First-principles data

Within DD-RSH-CAM, a substitutional Pd impurity at the Mo site in 2H-molybdenum ditelluride (remark: this charge state isn't settled) is found to have a minimum Pd–Te interatomic distance in charge state -1 of 2.66 Å, a palladium displacement from the lattice site in the -1 charge state of 0.10 Å, a minimum Pd–Te interatomic distance in charge state -2 of 2.58 Å and a palladium displacement from the lattice site in the -2 charge state of 0.74 Å.